Relaxed structures from a DFT study of the aqueous equilibrium [Zr(OH)2(H2O)6]²⁺ + C9H7NO ⇌ [Zr(C9H6NO)(OH)(H2O)4]²⁺ + 3 H2O; ligand, in any protonation state: 8-hydroxyquinolinate

They can include metastable forms and fragments. Learned potentials proposed many of the starting structures.

A dissolved species (9 C, 15 H, 1 N, 6 O and 1 Zr atoms, charge +2, singlet), relaxed in B3LYP-D4 in a continuum of water:
32
pbc="F F F"
Zr 1.765 -1.746 -0.763
O 1.029 0.113 -0.954
C 0.073 1.027 -1.039
C -0.277 1.639 -2.237
C -1.291 2.622 -2.29
C -1.973 3.013 -1.155
C -1.652 2.416 0.091
C -2.299 2.757 1.306
C -1.948 2.143 2.495
C -0.941 1.169 2.483
N -0.332 0.848 1.345
C -0.63 1.422 0.139
H 0.254 1.345 -3.145
H -1.532 3.077 -3.254
H -2.755 3.773 -1.191
H -3.083 3.517 1.287
H -2.436 2.394 3.436
H -0.613 0.636 3.376
O 1.891 -3.916 -0.12
O -0.461 -2.273 -0.546
O 3.647 -1.34 -0.384
O 1.42 -1.537 1.547
O 1.884 -2.375 -2.623
H 4.184 -0.998 0.344
H -0.737 -3.113 -0.143
H 1.638 -4.196 0.776
H 0.836 -2.165 2.006
H 1.247 -2.705 -3.271
H 2.205 -1.431 2.11
H -1.113 -1.607 -0.276
H 0.391 0.112 1.376
H 1.61 -4.622 -0.726

A dissolved species (9 C, 17 H, 1 N, 7 O and 1 Zr atoms, charge +2, singlet), relaxed in B3LYP-D4 in a continuum of water:
35
pbc="F F F"
Zr 0.921 1.778 0.703
O -0.584 0.442 0.902
C -1.418 -0.544 0.61
C -2.667 -0.652 1.215
C -3.547 -1.711 0.906
C -3.203 -2.684 -0.011
C -1.941 -2.618 -0.656
C -1.512 -3.581 -1.606
C -0.273 -3.479 -2.209
C 0.556 -2.402 -1.868
N 0.161 -1.496 -0.979
C -1.053 -1.545 -0.345
H -2.953 0.109 1.944
H -4.517 -1.752 1.407
H -3.878 -3.507 -0.253
H -2.183 -4.408 -1.852
H 0.072 -4.21 -2.94
H 1.545 -2.251 -2.305
O 0.422 3.363 1.789
O 1.813 3.483 -0.768
O -0.608 2.388 -0.939
O 3.147 2.305 1.503
O 1.462 0.573 2.609
O 1.955 0.579 -0.552
H 0.829 -0.711 -0.779
H 0.741 4.25 2.002
H 2.6 3.201 -1.264
H 2.07 4.302 -0.313
H -0.252 2.931 -1.662
H -1.137 1.683 -1.347
H 3.855 2.072 0.88
H 3.28 3.245 1.71
H 2.395 0.568 2.882
H 1.139 -0.341 2.667
H 2.764 0.621 -1.08

A dissolved species (9 C, 19 H, 1 N, 8 O and 1 Zr atoms, charge +2, singlet), relaxed in B3LYP-D4 in a continuum of water:
38
pbc="F F F"
Zr -0.864 -0.814 1.618
O -0.659 -0.789 -0.413
C -0.402 -0.121 -1.521
C -1.311 -0.052 -2.574
C -1.003 0.624 -3.775
C 0.219 1.24 -3.959
C 1.178 1.206 -2.915
C 2.458 1.811 -3.023
C 3.357 1.758 -1.974
C 2.977 1.109 -0.791
N 1.783 0.535 -0.685
C 0.858 0.538 -1.694
H -2.277 -0.548 -2.453
H -1.75 0.648 -4.572
H 0.467 1.754 -4.89
H 2.719 2.321 -3.952
H 4.344 2.217 -2.041
H 3.622 1.05 0.088
O -2.269 -2.269 1.775
O 0.378 -2.803 1.184
O -1.702 0.255 3.488
O -2.94 0.169 1.024
O 1.117 -0.254 1.851
O -0.193 -1.859 3.675
O -0.672 1.535 1.159
H 1.533 0.119 0.253
H -2.085 -3.128 2.182
H 1.133 -2.649 0.593
H -0.146 -3.504 0.763
H -1.076 0.459 4.203
H -2.23 1.057 3.349
H -3.599 -0.545 0.981
H -2.957 0.596 0.151
H 1.765 -0.847 2.257
H -0.928 -2.242 4.18
H 0.397 -2.605 3.476
H 0.142 1.885 1.556
H -1.381 2.141 1.426

A dissolved species (9 C, 15 H, 1 N, 6 O and 1 Zr atoms, charge +2, singlet), relaxed in B3LYP-D4 in a continuum of water:
32
pbc="F F F"
Zr -1.171 0.996 0.594
O -0.637 -0.911 1.178
C 0.231 -1.681 0.514
C 0.636 -2.944 0.915
C 1.552 -3.677 0.118
C 2.055 -3.171 -1.066
C 1.654 -1.879 -1.504
C 2.079 -1.264 -2.709
C 1.603 -0.01 -3.04
C 0.717 0.653 -2.166
N 0.31 0.113 -1.021
C 0.75 -1.14 -0.694
H 0.242 -3.368 1.841
H 1.859 -4.67 0.455
H 2.754 -3.746 -1.676
H 2.773 -1.793 -3.367
H 1.902 0.485 -3.965
H 0.339 1.647 -2.411
O -2.619 0.813 -0.649
O -2.495 0.382 2.339
O -0.16 2.789 -0.328
O -2.237 2.918 1.33
O 0.334 1.612 2.191
H 0.807 2.892 -0.346
H -2.812 1.018 3.001
H -3.204 2.955 1.241
H 0.409 1.104 3.016
H -3.42 0.855 -1.183
H -2.029 3.256 2.218
H -0.531 3.643 -0.047
H 0.518 2.541 2.409
H -2.207 -0.416 2.814

A dissolved species with 12 outer waters (9 C, 39 H, 1 N, 18 O and 1 Zr atoms, charge +2, singlet), relaxed in B3LYP-D4 in a continuum of water:
68
pbc="F F F"
Zr -1.137 -0.839 -0.773
O -0.122 -2.389 0.237
C 0.974 -2.964 -0.267
C 1.831 -3.794 0.439
C 2.952 -4.371 -0.213
C 3.217 -4.143 -1.551
C 2.357 -3.295 -2.3
C 2.502 -3.003 -3.68
C 1.593 -2.17 -4.305
C 0.55 -1.592 -3.554
N 0.393 -1.836 -2.258
C 1.254 -2.694 -1.636
H 1.632 -4.006 1.492
H 3.612 -5.022 0.364
H 4.073 -4.607 -2.045
H 3.331 -3.446 -4.238
H 1.674 -1.937 -5.368
H -0.161 -0.905 -4.019
O -2.483 -1.522 -2.051
O -2.619 -1.607 0.804
O -0.263 0.818 -1.907
O -2.575 0.871 -0.421
O -0.041 0.251 0.86
H 0.719 0.815 -2.162
H -2.629 -1.144 1.697
H -3.513 0.556 -0.489
H 0.031 -0.224 1.723
H -3.44 -1.375 -2.031
H -2.519 1.353 0.452
H -0.439 1.757 -1.637
H -0.037 1.235 1.05
H -2.486 -2.549 0.999
O -0.198 3.43 -1.246
H -0.84 4.099 -1.527
H 0.655 3.661 -1.687
O 2.697 2.098 2.131
H 2.892 1.475 1.402
H 2.437 1.495 2.868
O -2.436 2.082 1.973
H -3.092 2.793 2.174
H -1.546 2.495 1.969
O 2.71 0.037 0.133
H 3.065 -0.85 0.297
H 1.754 -0.026 0.345
O 1.945 0.22 4.039
H 1.515 0.565 4.836
H 1.29 -0.399 3.648
O 2.303 3.756 -2.349
H 2.396 4.187 -3.214
H 2.942 4.207 -1.774
O -4.362 3.946 2.52
H -4.337 4.26 3.438
H -4.309 4.754 1.985
O 2.288 0.944 -2.424
H 2.426 1.915 -2.397
H 2.599 0.609 -1.549
O -4.939 -0.447 -0.449
H -5.694 -0.127 0.068
H -4.475 -1.081 0.131
O 0.013 -1.509 2.937
H -0.906 -1.26 3.175
H -0.062 -2.077 2.139
O 0.155 2.825 1.402
H 1.107 2.723 1.654
H 0.12 3.184 0.485
O -2.531 -0.354 3.121
H -2.522 0.594 2.822
H -3.289 -0.449 3.718

A dissolved species with 12 outer waters (9 C, 39 H, 1 N, 18 O and 1 Zr atoms, charge +2, singlet), relaxed in B3LYP-D4 in a continuum of water:
68
pbc="F F F"
Zr -0.188 -0.159 -0.256
O 0.537 -2.041 0.356
C 1.279 -2.836 -0.42
C 1.819 -4.049 -0.023
C 2.581 -4.818 -0.941
C 2.8 -4.397 -2.239
C 2.257 -3.158 -2.676
C 2.394 -2.629 -3.983
C 1.807 -1.417 -4.296
C 1.093 -0.714 -3.305
N 0.955 -1.176 -2.067
C 1.507 -2.383 -1.749
H 1.651 -4.408 0.994
H 2.996 -5.771 -0.604
H 3.381 -5.001 -2.94
H 2.96 -3.187 -4.733
H 1.888 -0.988 -5.296
H 0.64 0.252 -3.525
O -1.777 -0.463 -1.422
O -1.512 -0.746 1.476
O 0.855 1.469 -1.298
O -1.227 1.761 0.344
O 1.247 0.514 1.325
H 1.825 1.36 -1.52
H -1.885 -0.029 2.047
H -1.87 2.132 -0.317
H 1.279 0.074 2.223
H -2.694 -0.254 -1.14
H -1.665 1.814 1.23
H 0.73 2.413 -1.001
H 1.365 1.484 1.508
H -1.175 -1.452 2.091
O -3.068 2.694 -1.413
H -3.713 2.018 -1.113
H -2.704 2.324 -2.256
O -1.174 -5.094 3.558
H -2.09 -5.24 3.272
H -1.193 -5.246 4.517
O -2.014 1.307 -3.535
H -1.163 1.659 -3.836
H -1.789 0.609 -2.873
O -2.233 1.475 2.807
H -3.069 1.808 3.163
H -1.506 1.762 3.42
O 1.244 -0.426 3.807
H 0.712 0.332 4.126
H 0.637 -1.193 3.724
O 0.015 2.108 4.134
H 0.034 2.689 4.909
H 0.514 2.58 3.427
O 1.439 3.121 1.963
H 2.332 3.452 2.145
H 1.152 3.563 1.124
O -4.348 0.363 -0.563
H -5.155 -0.005 -0.956
H -4.461 0.253 0.395
O 0.658 4.021 -0.486
H 1.252 4.632 -0.947
H -0.25 4.428 -0.534
O 3.45 1.189 -1.804
H 3.875 0.795 -1.026
H 3.62 0.558 -2.522
O -1.858 5.009 -0.536
H -2.007 5.735 -1.161
H -2.399 4.259 -0.873
O -0.231 -2.589 2.915
H 0.217 -2.666 2.042
H -0.581 -3.482 3.142

A dissolved species with 12 outer waters (9 C, 43 H, 1 N, 20 O and 1 Zr atoms, charge +2, singlet), relaxed in B3LYP-D4 in a continuum of water:
74
pbc="F F F"
Zr -0.056 -0.475 0.168
O 0.335 -0.897 -1.83
C 0.705 -0.34 -2.967
C -0.145 -0.233 -4.066
C 0.289 0.339 -5.283
C 1.577 0.813 -5.438
C 2.484 0.726 -4.351
C 3.826 1.179 -4.422
C 4.669 1.073 -3.331
C 4.171 0.517 -2.143
N 2.917 0.086 -2.072
C 2.04 0.156 -3.12
H -1.166 -0.607 -3.967
H -0.417 0.401 -6.115
H 1.917 1.251 -6.378
H 4.184 1.617 -5.357
H 5.703 1.417 -3.37
H 4.769 0.417 -1.237
O -1.842 -1.539 0.389
O 0.583 -2.79 -0.054
O -0.804 0.965 1.739
O -1.762 0.71 -0.967
O 2.042 -0.486 0.441
O 0.286 -1.348 2.276
O 0.782 1.614 -0.475
H 2.576 -0.266 -1.135
H -1.763 -2.451 0.715
H 0.484 -3.012 -0.993
H 0.007 -3.418 0.445
H -0.114 1.237 2.408
H -1.314 1.787 1.539
H -2.31 0.045 -1.452
H -1.544 1.399 -1.651
H 2.424 -1.263 0.883
H -0.457 -1.781 2.768
H 1.089 -1.906 2.392
H 1.577 1.861 0.043
H 0.232 2.436 -0.493
O 1.095 1.849 3.398
H 1.359 1.217 4.085
H 1.858 1.883 2.772
O -3.403 -0.522 2.321
H -2.81 0.148 2.696
H -2.867 -0.883 1.56
O -2.322 3.231 1.404
H -3.14 2.746 1.122
H -2.544 3.705 2.22
O -1.684 -2.921 6.254
H -2.326 -3.572 6.579
H -1.875 -2.117 6.764
O -4.154 1.506 0.415
H -4.133 0.815 1.11
H -3.397 1.256 -0.156
O 2.892 1.809 1.339
H 3.835 2.001 1.228
H 2.751 0.854 1.068
O -3.252 -1.411 -1.863
H -2.835 -1.642 -0.99
H -4.19 -1.269 -1.668
O -1.793 -2.556 3.536
H -2.521 -1.939 3.312
H -1.796 -2.666 4.517
O -1.355 2.639 -2.812
H -0.569 2.424 -3.337
H -1.054 3.299 -2.148
O -1.135 -4.239 1.496
H -1.833 -4.86 1.239
H -1.449 -3.789 2.316
O 2.684 -2.649 2.29
H 2.692 -3.589 2.054
H 3.275 -2.572 3.055
O -0.608 3.963 -0.547
H -0.106 4.767 -0.352
H -1.268 3.854 0.182

A dissolved species with 12 outer waters (9 C, 43 H, 1 N, 20 O and 1 Zr atoms, charge +2, singlet), relaxed in B3LYP-D4 in a continuum of water:
74
pbc="F F F"
Zr -0.113 0.122 0.112
O 0.215 -0.038 -1.932
C 0.282 0.666 -3.045
C -0.67 0.568 -4.058
C -0.543 1.298 -5.262
C 0.53 2.138 -5.486
C 1.521 2.282 -4.481
C 2.655 3.123 -4.623
C 3.586 3.236 -3.607
C 3.385 2.513 -2.421
N 2.33 1.717 -2.286
C 1.384 1.555 -3.262
H -1.518 -0.102 -3.906
H -1.313 1.183 -6.029
H 0.636 2.696 -6.418
H 2.779 3.685 -5.552
H 4.461 3.879 -3.7
H 4.061 2.571 -1.567
O -1.425 -1.492 0.287
O 1.286 -1.768 -0.253
O -1.128 1.219 1.813
O -2.157 0.848 -0.735
O 1.881 0.819 0.274
O 0.52 -0.709 2.118
O -0.072 2.45 -0.468
H 2.191 1.249 -1.351
H -1.022 -2.278 0.691
H 1.364 -1.888 -1.212
H 0.952 -2.635 0.114
H -0.484 1.542 2.514
H -1.666 2.002 1.557
H -2.915 0.226 -0.926
H -2.101 1.427 -1.511
H 2.52 0.148 0.553
H -0.166 -1.014 2.764
H 1.344 -1.207 2.324
H 0.657 2.914 -0.001
H -0.88 2.929 -0.18
O -1.884 -5.091 -0.408
H -1.691 -5.832 -1.003
H -2.128 -4.34 -1
O 0.334 -3.805 3.573
H -0.354 -3.128 3.782
H 0.2 -4.535 4.196
O 2.496 -2.149 3.248
H 1.855 -2.874 3.443
H 3.265 -2.565 2.832
O 0.646 2.208 3.534
H 1.201 2.67 2.868
H 1.234 1.514 3.915
O -2.457 -2.755 -1.789
H -1.92 -2.624 -2.586
H -1.997 -2.233 -1.065
O 1.971 3.221 1.286
H 2.789 3.72 1.147
H 2.143 2.289 0.962
O -1.35 -1.666 3.83
H -1.494 -1.189 4.661
H -2.189 -1.575 3.305
O -2.286 3.519 0.818
H -3.179 3.522 0.438
H -2.211 4.349 1.315
O -4.245 -0.714 -1.349
H -3.765 -1.517 -1.661
H -4.693 -0.361 -2.132
O -3.416 -1.421 2.088
H -2.752 -1.367 1.347
H -3.82 -0.542 2.131
O 2.405 0.321 4.62
H 2.298 0.154 5.569
H 2.464 -0.569 4.209
O 0.347 -4.011 0.808
H 0.266 -4.04 1.788
H -0.447 -4.458 0.429
